Computed values

## tetragonal SrCu2Ge2 (strontium copper germanide) (I4/mmm, #139)
rSCAN results
remark: doubtful: it includes the strain energy of another functional's geometry
formation energy per atom: -0.39 eV atom⁻¹

## cubic ZrN (zirconium nitride) (Fm-3m, #225), on the lattice of InN
WC results
total DOS at the Fermi energy: 0.370 states/eV per atom
mean Fermi speed: 9.489 10⁵ m/s

## rhombohedral ordered LiTa0.5Nb0.5O3 (R3, #146), +1.5% biaxial strain in the (0001) plane
GGA-PBE results
ε_zz (z normal to the (0001) plane): -0.814 %

## orthorhombic BaYO3 (barium yttrium oxide) (Imma, #74)
GGA-PBE results
formation energy per atom: -2.75 eV atom⁻¹

## cubic MnTe (manganese telluride) (Fm-3m, #225)
GGA-PBEsol results
remark: not the ground state
bulk modulus B: 53 GPa
expt.: MnTe (P63/mmc): bulk modulus 54 GPa

## tetragonal ordered Mg2Si0.5Ge0.5 (P4/mmm, #123)
PBEsol+D3(BJ) results
calculated electronic band gap: 0.00 eV

## RuNbO4 (Cmmm)
GGA-PBE results
unit-cell parameter a: 6.698 Å
cell length b: 6.737 Å
unit-cell edge length c: 3.047 Å
theoretical density: 6.230 g/cm^3
average nearest-neighbor distance ⟨d_NN⟩: 2.014 Å
shortest interatomic distance involving Ru: 2.030 Å

## TiNbCo4Al2 (Pmm2), +1% uniaxial strain along [001]
GGA-PBEsol results
unit-cell parameter a: 3.630 Å
cell length b: 3.832 Å
unit-cell edge length c: 7.224 Å
theoretical density: 7.115 g/cm^3
average nearest-neighbor distance ⟨d_NN⟩: 2.478 Å
shortest Ti–X distance (X in the first shell): 2.385 Å

## rhombohedral ordered Hg0.5Cd0.5S0.5Te0.5 (R3m, #160)
GGA-PBEsol results
cell volume per atom: 29.6 A^3/atom

## monoclinic GeSi2O6 (C2, #5), +1% uniaxial strain along [001]
HSE06@PBE results
calculated minimum vertical band gap: 6.648 eV

## monoclinic Na4SnO3 (sodium tin oxide) (Cc, #9)
GLLB-SC results
average electron effective mass: 1.39 m0

## tetragonal LiBeAs (lithium beryllium arsenide) (P4/nmm, #129)
GGA-PBE results
average electron effective mass: 0.31 m0

## berndtite (SnS2) (P-3m1, #164), -2.4% biaxial strain in the (0001) plane
HSE06@PBE results
calculated minimum vertical band gap: 2.704 eV
expt.: unstrained SnS2 (CdI2 type, P-3m1): smallest direct gap 2.88 eV (single crystal, forbidden direct transitions, optical absorption)

## 1T-PtS2
vdW-DF-C09 results
remark: doubtful: it relaxed to a cell whose proportions differ from the given one's by over 8%
bulk modulus B: 66 GPa

## hexagonal WCrS4 (tungsten chromium sulfide) (P-6m2, #187)
rVV10 results
formation energy per atom: -0.82 eV atom⁻¹

## tetragonal Mo-Ag compound MoAg (P4/mmm, #123)
PET-OMat-S (machine-learned potential) results
bulk modulus B: 163 GPa

## hexagonal IrNiGe (iridium nickel germanide) (P63/mmc, #194)
SevenNet-l3i5 (machine-learned potential) results
elastic constant C44: 44.19 GPa

## rhombohedral Sc3GaO6 (scandium gallium oxide) (R32, #155), R32 order with 38% unlike pairs
MACE-MPA-0 (machine-learned potential) results
formation energy per atom: -3.23 eV atom⁻¹

## trigonal CaCd2P2 (calcium cadmium phosphide) (P-3m1, #164), at 6 GPa
GGA-PBEsol results
remark: doubtful
average electron effective mass: 0.17 m0

## InAl2As3 (P3m1)
PBE+D4 results
Voigt–Reuss–Hill shear modulus: 34.89 GPa
VRH Young's modulus: 88.96 GPa
elastic constant C11: 118.7 GPa
elastic constant C12: 42.14 GPa
elastic constant C13: 35.26 GPa

## hexagonal Gd-Hg-Al compound GdHgAl (P63/mmc, #194)
MACE-MPA-0 (machine-learned potential) results
formation energy per atom: -0.45 eV atom⁻¹

## monoclinic In2CdSe2Te2 (C2, #5)
PBEsol+D3(BJ) results
cell volume per atom: 30.1 A^3/atom

## tetragonal YGa3Te4 (yttrium gallium telluride) (I422, #97)
GGA-PBE results
formation energy per atom: -0.45 eV atom⁻¹

## TiHf3O8 (C2/m)
GGA-PBE results
theoretical density: 8.082 g/cm^3
average nearest-neighbor distance ⟨d_NN⟩: 2.028 Å
unit-cell parameter a: 9.591 Å
cell length b: 6.333 Å
unit-cell edge length c: 4.812 Å
β angle of the conventional unit cell: 90.08 °

## orthorhombic As2Se5 (Fdd2, #43)
HSE03 results
calculated minimum vertical band gap: 2.195 eV

## monoclinic SnSi11 (tin silicide) (C2, #5), on the lattice of GeSi11
HSE06@PBE results
calculated electronic band gap: 0.99 eV

## orthorhombic LiGePO5 (Pnma, #62)
DFT-LDA results
average electron effective mass: 0.51 m0

## tetragonal Ba4PbSn5O15 (barium lead tin oxide) (P4/mmm, #123), on the lattice of Ba4PbTi5O15
WC results
calculated minimum vertical band gap: 2.167 eV

## tetragonal Pb2HfRuO6 (lead hafnium ruthenium oxide) (I4/m, #87), +2.4% biaxial strain in the (110) plane
CHGNet 0.3.0 (machine-learned potential) results
E(ε) − E(0): 11.21 meV atom⁻¹
⟨σ_∥⟩ (tension positive): 5.520 GPa

## orthorhombic Hf3NbN2 (hafnium niobium nitride) (Amm2, #38)
MACE-MPA-0 (machine-learned potential) results
cell volume per atom: 15.1 A^3/atom

## trigonal Te, +2.4% uniaxial strain along [1-100]
DFT-LDA results
E(ε) − E(0): 1.834 meV atom⁻¹
axial stress under uniaxial loading (tensile positive): 0.745 GPa

## TiReSe4 (P-6m2)
r²SCAN results
DOS within ~0.2 eV of E_F: 0.471 states/eV per atom
spin polarisation in the vicinity of the Fermi level: 67.18 %
largest single-site spin moment (m_max): 0.631 μ_B